Calculated properties

compound	space group	system	method	remark	result
the aqueous equilibrium [Ru(H2O)6]³⁺ + C3H6NO2⁻ ⇌ [Ru(C3H6NO2)(H2O)4]²⁺ + 2 H2O	-	ligand, in any protonation state: L-alaninate	PBE0-D3(BJ)/SMD//B3LYP-D4 with 12 explicit outer waters	the same calculation in ωB97M-V/SMD missed its lab check; the method's mean absolute error on like measurements is 2.2 log units	log₁₀ K_bind (25 °C) 17.1
α-cristobalite SiO2(101) with a single-silanol density of 4.9 nm⁻²	-	reaction O-GaMe2* + NH2 → O-GaMe(CH2)* + NH3 (hydrogen abstraction by a radical; following O-H* + GaMe3 → O-GaMe2* + CH4; the grafted Ga is bonded to one O and one OH of the surface), in-plane supercell area of 1.63 nm²	transition-state theory on RPBE//r2SCAN+rVV10	not checked against measurements; a lower path may exist; depends by tenths of an eV on whether the radical is hydrogen-bonded; depends on whether the radical takes a hydrogen bond	log10 reaction rate (s⁻¹ per free site, from the gas, 1 Torr, 100 °C) -0.9; log10 reaction rate (s⁻¹ per free site, from the gas, 1 Torr, 200 °C) -0.1; log10 reaction rate (s⁻¹ per free site, from the gas, 1 Torr, 300 °C) 0.4; log10 reaction rate (s⁻¹ per free site, from the gas, 1 Torr, 400 °C) 0.8; log10 of the rate constant (s⁻¹) for reaction from the adsorbed state at 100 °C 6.5; log10 of the rate constant (s⁻¹) for reaction from the adsorbed state at 200 °C 7.7
product complex of the gas-phase ligand exchange Ni(tmeda)Cl2 + AlH3 → NiH(tmeda)Cl + AlH2Cl	-	triplet; tmeda: tetramethylethylenediamine	ωB97M-V//ωB97X-D3(BJ)	not checked against measurements	298 K enthalpy referenced to the isolated reactants -143.4 kJ/mol
chlorine-terminated m-HfO2(-111) with a Cl surface density of 9.2 nm⁻²	-	reaction Hf* + 4 Cl* + iPrOH(g) → Hf vacancy + HfCl3(OiPr)(g) + HCl(g) at a top Hf atom (originally bonded to 4 O and 3 Cl), surface area of 1.31 nm² per cell	HSE06-D3(BJ)//r2SCAN+rVV10	r2SCAN+rVV10 missed its lab check on which materials etch; includes the strain of a crowded layer; may include a rearrangement of the surface	net reaction energy per atom removed 1.89 eV
ThCr2Si2-type Rh2BaAs2	-	cell and coordinates from the r²SCAN meta-GGA	HSE06 + Boltzmann transport with a constant relaxation time	the same calculation in r2SCAN missed its lab check on Hall coefficients for a constant mean free path; the mean Hall coefficient's sign depends on the scattering that is assumed	ordinary low-field Hall coefficient RH for B ∥ a at 295 K (negative for electrons) 0.734 ×10⁻¹⁰ m³/C; low-field ordinary Hall coefficient RH at 295 K for B ∥ c -0.481 ×10⁻¹⁰ m³/C; low-field ordinary Hall constant at 295 K, averaged over field directions (positive if hole-like) 0.329 ×10⁻¹⁰ m³/C
Ga2O3 with an amorphous structure	-	Ga atom (bonded to 5 O; 3.16 Å from the defect) at an O vacancy holding one H (charge -1; as H on metal; the missing O was bonded to 3 Ga; nearest metals Ga at 1.6 Å, Ga at 1.6 Å, Ga at 2.1 Å, Ga at 3.3 Å and Ga at 3.4 Å)	LAK on r2SCAN geometries	such values missed their lab check; a learned potential made the glass; metals trap two of the electrons, and in HSE06 such forms are almost never as stable as charge +1	C_Q (e²qQ/h) of ⁷¹Ga 20.2 MHz
gaseous WOF4	-	name: tetrafluorooxotungsten	binary-encounter-Bethe (BEB) theory on Hartree-Fock orbitals with an ωB97M-V threshold	not checked against measurements; Hartree-Fock's electronic state may differ from DFT's	electron-impact ionization rate constant (Maxwellian EEDF, Te = 2 eV) 1.4e-17 m³/s; electron-impact ionization rate constant (Maxwellian EEDF, Te = 3 eV) 2.5e-16 m³/s; electron-impact ionization rate constant (Maxwellian EEDF, Te = 5 eV) 3.2e-15 m³/s; electron-impact ionization rate constant (Maxwellian EEDF, Te = 10 eV) 2.9e-14 m³/s
amorphous 4:1:1 indium-gallium-zinc oxide	-	Zn atom (bonded to 4 O; 3.26 Å from the defect) at an O vacancy (charge 0; the missing O was bonded to 3 In and 1 Zn; nearest metals In at 1.7 Å, In at 2.1 Å, Zn at 2.3 Å, In at 2.4 Å and Zn at 3.3 Å)	LAK on r2SCAN geometries	such values missed their lab check; a learned potential made the glass; it may ionize in a larger cell; the sign means little, as η is near 1	⁶⁷Zn NQCC (C_Q) -15.8 MHz
AlPt	P213, #198	C substituting for Al in an off-center position	RPBE	not checked against measurements	relative formation energy of C (most stable site = 0) under extreme Pt-rich conditions, at which a native defect forms at no energy cost 0.00 eV; relative formation energy of C (most stable site = 0) under extreme Al-rich conditions, at which a native defect forms at no energy cost 1.83 eV; formation energy relative to the most stable C site, at the midpoint of the chemical potential range 0.67 eV
one Cs atom on a free-standing 1H-MoS2 sheet with an isolated Mo vacancy	-	adatom at its adsorption site, supercell with 80 sheet atoms	HSE06+rVV10 on r2SCAN+rVV10 geometries	-	HOMO energy referenced to vacuum at the atom-bearing face -4.81 eV; energy of the lowest unoccupied state referenced to the atom-side vacuum level -4.12 eV
amorphous 5:1:3 indium-gallium-zinc oxide	-	Zn atom (neighbours O at 1.87, 1.94 and 2.02 Å; nearest metal Ga at 2.63 Å; 1.96 Å from the defect) at an O vacancy (charge +1; the missing O was bonded to 2 In, 1 Ga and 1 Zn; nearest metals Ga at 1.8 Å, Zn at 2.0 Å, In at 2.5 Å, In at 3.0 Å and Ga at 3.5 Å)	LAK on r2SCAN geometries	not checked against measurements; a learned potential made the glass; the isotropic part lacks core polarization; this form is never the stable one in HSE06	Fermi contact term a_iso for ⁶⁷Zn 121 MHz; principal value of A(⁶⁷Zn) with the smallest magnitude 106 MHz; intermediate-magnitude principal value of the ⁶⁷Zn hyperfine tensor 112 MHz; zinc-67 principal hyperfine parameter A of largest magnitude 145 MHz
amorphous In-Zn-O with In:Zn = 1:1	-	Zn atom (bonded to 4 O; 3.55 Å from the defect) at interstitial H (charge -1; as a hydroxyl; nearest metals Zn at 2.4 Å, Zn at 2.5 Å, In at 2.5 Å, In at 2.6 Å and In at 2.7 Å)	r²SCAN	not checked against measurements; a learned potential made the glass; it may ionize in a larger cell; metals trap two of the electrons, and in HSE06 such forms are almost never as stable as charge +1; includes a lasting rearrangement of the glass; without the cell's charged background, about 0.2 eV higher per unit of positive charge; with the core hole its sign may differ	Zn 1s XPS binding energy shift (initial-state approximation) referenced to the mean of all Zn sites in the defect-free film 0.18 eV; initial-state ΔBE(Zn 1s) vs. the same atom without the defect 0.00 eV
oxygen-deficient La-doped rutile TiO2 (4 Ti-site La and 2 O vacancies in 8 f.u.)	-	lowest arrangement found, stress-free, space group Cc, the ideal rutile cell's axes a ≤ b	r2SCAN+rVV10	not checked against measurements; the rutile cell is probably only metastable; the rutile cell is partly reconstructed	cell parameter a 4.849 Å; length of lattice vector b 4.849 Å; lattice parameter c 3.325 Å; V/Z 38.75 Å3; largest cell-angle deviation Δθ_max from 90° 7.4 °
single Sr atom on freestanding pristine monolayer MoSe2 in the 1H phase	-	relaxed adsorption geometry	r2SCAN+rVV10	the spin state depends on the k-mesh	Hirshfeld spin moment of Sr 0.60 Bohr magnetons; net spin magnetization 2 Bohr magnetons
amorphous InGaZnO4 (cooled at 3 K/ps)	-	Zn atom (bonded to 4 O; 3.17 Å from the defect) at an O vacancy holding one H (charge +1; as H on metal; the missing O was bonded to 1 In, 1 Ga and 2 Zn; nearest metals Zn at 1.7 Å, Zn at 1.8 Å, Ga at 2.1 Å, In at 3.0 Å and Zn at 3.2 Å)	LAK on r2SCAN geometries	such values missed their lab check; a learned potential made the glass; includes a lasting rearrangement of the glass	⁶⁷Zn NQCC (C_Q) 20.1 MHz
Al2O3(0001) (α phase, clean surface)	-	ordered monolayer of the thiol C12H23F3S (R-SH → RS* + H*, R = 12,12,12-trifluorododecyl, H* on a surface anion), 2.56 molecules/nm², 1 per cell	r2SCAN+rVV10 on rev-vdW-DF2 geometries	this kind of calculation missed its lab check; such changes were mostly too negative	change in work function after coating, taken as the vacuum-level step with band bending neglected 1.44 eV
single Ga atom on S-deficient freestanding monolayer GaS, one S atom removed from the top surface	-	landing site when arriving from above, periodic 63-atom sheet	r2SCAN+rVV10	-	HOMO energy referenced to vacuum at the atom-bearing face -5.25 eV; energy of the lowest unoccupied state referenced to the atom-side vacuum level -4.46 eV
InP	F-43m	in uniaxial strain normal to (110), lateral lattice held	r²SCAN	-	volume change at 1.2% tensile strain 1.2 %; volume change at 3% tensile strain 3.0 %; volume change at 6% tensile strain 6.0 %; volume change at 9% tensile strain 9.0 %; volume change at 12% tensile strain 12.0 %; volume change at 15% tensile strain 15.0 %
H diffusion toward the bulk at the Mo(110) surface	-	H overlayer of areal density 14.3 nm⁻² (8 atoms per cell), most weakly held atom penetrating from its optimal site no more than 2.15 Å beneath the surface to its optimal site 2.15 to 4.3 Å beneath it, remainder left adsorbed	rev-vdW-DF2	not checked against measurements	overall classical barrier height (ZPE excluded) 0.44 eV; zero-point energy correction to the barrier -0.04 eV; ν0(300 °C) 1.1e+13 s⁻¹
gas-phase reaction Ni(C2Me2)(CO)3 → Ni(CO)3 + butyne	-	C2Me2: 2-butyne, butyne: 2-butyne	a collision-limit estimate on r2SCAN-D4//PBE0-D3(BJ)	not checked against measurements	upper bound on log10(k∞/s⁻¹) at 200 °C 9.2; upper bound on log10(k∞/s⁻¹) at 300 °C 10.7; upper bound on log10(k∞/s⁻¹) at 400 °C 11.7
gaseous MgCl(NCO)	-	name: chloro(isocyanato)magnesium	ωB97X-D3(BJ)	-	energy of zero-point vibrations 0.404 eV; lowest normal-mode frequency (harmonic) 46 1/cm; highest harmonic frequency 2352 1/cm
Cl occupying the oxygen site in amorphous 2:3:1 In-Ga-Zn oxide	-	on a threefold-coordinated O site with Ga (1.84, 1.85 Å) and In (2.16 Å) neighbors in the pristine host	HISS	a learned potential made the glass; not checked against measurements; one site in one model	O vacancy filling energy relative to ½Cl2 (q = 0 empty, q = +1 filled, EF at the CBM, negative if exothermic) -1.84 eV; O vacancy filling energy relative to ½Cl2 (q = +2 empty, q = +1 filled, EF at the CBM, negative if exothermic) -2.86 eV
Sn–O bond-breaking reaction between HF2⁻ and Sn(OH)3-OSi(OH)3 (tin silicate in the cluster approximation) under aqueous conditions	-	extra explicit waters: 3, etchant: 1 M, path: new group binds to the metal first	ωB97M-V/C-PCM//B3LYP-D4	this method missed its lab check; the change with temperature is unreliable; the metal has fewer neighbors than in many solids, so may react far more easily than its film; the metal may hold too few waters; ωB97M-V's barriers on metals are below measured ones; forms with a further bridge, which can be much lower, were left out	log10 of the reaction rate per bond in 1/s from the Eyring equation at 80 °C with 1 M etchant 4.7
bare Cu(111)	-	C atom (in CO; bonded to O, and to 3 Cu of the surface) of reacted tricarbonyl(1,3-cyclohexadiene)ruthenium (split into C8H8O2Ru (on Cu) and CO (on Cu)), coverage 1.14 per nm²	r2SCAN on r2SCAN+rVV10 geometries	other products may be lower	Bader effective charge of carbon in the ground state 0.70 e; C Bader charge (core-hole state, incl. hole charge) 0.00 e; Bader electrons gained by the adsorbate upon core-hole creation (overestimates the charge transfer) 1.19
free-standing 2H-WSe2 monolayer with an adsorbed Cu atom	-	-	rev-vdW-DF2	such values missed their lab check	(1+/0) charge transition level above the VBM 0.69 eV; (1+/0) charge transition level below the CBM 0.91 eV; (+1/0) transition level referenced to vacuum -4.62 eV; (0/1-) charge transition level above the VBM 1.58 eV; (0/1-) charge transition level below the CBM 0.02 eV; (0/-1) transition level referenced to vacuum -3.74 eV
Rh2LiGe	Fm-3m, #225	cell and coordinates from the r²SCAN meta-GGA	r2SCAN+SOC + Boltzmann transport with a constant mean free path	not checked against measurements	transverse Lorentz-force magnetoresistance Δρ/ρ (mean over three axes, B × MFP = 100 T nm) 0.28 %; transverse Lorentz-force magnetoresistance Δρ/ρ (mean over three axes, B × MFP = 1000 T nm) 14 %; relative resistivity change from orbital motion in a longitudinal magnetic field, averaged over three axes at Bℓ = 100 T nm 0.065 %; relative resistivity change from orbital motion in a longitudinal magnetic field, averaged over three axes at Bℓ = 1000 T nm 2.1 %
gaseous AsO2Br	-	name: bromodioxoarsenic	CCSD(T)//ωB97X-D3(BJ)	not checked against measurements	vertical ionisation energy (VIE) 11.86 eV; adiabatic ionization energy (AIE) 11.38 eV; electron affinity at the fixed neutral geometry 1.42 eV; EA (adiabatic) 2.92 eV; first VDE of the corresponding monoanion 3.80 eV
Si substituting for Ni at the Σ7 (321)[-111] symmetric tilt grain boundary in CsCl-type NiAl	-	one solute atom per 0.92 nm²	r²SCAN	not checked against measurements	solute segregation energy to the energetically preferred site from a substitutional site in bulk NiAl (negative if bound) -1.33 eV
substrate-free Hf0.5Zr0.5O2 film 3 cation layers thick, cut parallel to the (110) plane of the monoclinic P21/c crystal	-	Hf and Zr alternating from plane to plane, clean and uncapped	HSE06 on r2SCAN+rVV10 geometries	not checked against measurements; it may have no barrier to the lower form; only metastable	E_surf (mean of both faces) 1.8 J/m2; excess energy over the monoclinic bulk crystal (space group P21/c) 1422.1 meV per cation; absolute difference in E_vac between the top and bottom surfaces 0.05 eV
amorphous 2:1:1 indium-gallium-zinc oxide	-	Ga atom (bonded to 4 O; 2.68 Å from the defect) at an O vacancy holding one H (charge -1; as H on metal; the missing O was bonded to 1 In and 2 Ga; nearest metals Ga at 1.8 Å, In at 2.1 Å, Ga at 2.7 Å, In at 3.2 Å and Zn at 3.3 Å)	LAK on r2SCAN geometries	such values missed their lab check; a learned potential made the glass; it may ionize in a larger cell; metals trap two of the electrons, and in HSE06 such forms are almost never as stable as charge +1; includes a lasting rearrangement of the glass	C_Q (e²qQ/h) of ⁷¹Ga 23.9 MHz
amorphous 3:2:1 indium-gallium-zinc oxide	-	O atom (bonded to 4 In; 3.97 Å from the defect) at interstitial H (charge -1; as H on metal; nearest metals In at 1.9 Å, In at 1.9 Å, Zn at 2.7 Å, In at 3.2 Å and In at 3.3 Å)	LAK on r2SCAN geometries	such values missed their lab check; a learned potential made the glass; usually not the lowest form at this charge	oxygen-17 quadrupolar coupling C_Q -1.90 MHz
MoO2Br2 + HCHO → Mo(HCOO)(OH)Br2 (addition, gas phase)	-	-	ωB97X-D3(BJ)	-	Hirshfeld atomic charge on molybdenum in reactant 1 0.83 e; length of the reacting H–C bond in the second reactant 1.12 Å; MBO of the reacting H–C bond in reactant 2 0.94